Simulation summary

## monoclinic YAc(BO3)2 (C2/c)
r2SCAN meta-GGA results
Y 4d electron count per atom (filled states): 1.1
Y 4d-band center vs. VBM (occupied states): -3.31 eV
Ac 6d electron count per atom (filled states): 1.0
Ac 6d-band center vs. VBM (occupied states): -2.97 eV
Ac 5f electron count per atom (filled states): 0.4
Ac 5f-band center vs. VBM (occupied states): -2.51 eV

## SbAs2P (P4mm)
r2SCAN meta-GGA results
As 4p electron count per atom (filled states): 3.2
occupied As 4p band centre relative to E_F: -3.75 eV
P 3p electron count per atom (filled states): 3.5
occupied P 3p band centre relative to E_F: -3.98 eV

## orthorhombic LaMg4Rh (Pmma)
r2SCAN meta-GGA results
La 5d electron count per atom (filled states): 2.7
occupied La 5d band centre relative to E_F: -1.68 eV
La 4f electron count per atom (filled states): 0.2
occupied La 4f band centre relative to E_F: -1.70 eV
Rh 4d electron count per atom (filled states): 8.8
occupied Rh 4d band centre relative to E_F: -2.49 eV

## cubic LiPtBe4 (F-43m)
r2SCAN meta-GGA results
Pt 5d electron count per atom (filled states): 8.8
occupied Pt 5d band centre relative to E_F: -3.66 eV